At the r²SCAN level, PdPt2B2 (No. 9) shows an electric field gradient (EFG) V_zz at palladium nuclei of -8.44 ×10²¹ V/m², an electric field gradient asymmetry η at the palladium nucleus of 0.03, a Pd NQCC (absolute value) of 135 MHz and a highest pure quadrupole resonance frequency of palladium of 40.4 MHz. At the HSE06 level, MoCrMnGa (F-43m) shows a calculated VBM–CBM gap of 0.00 eV.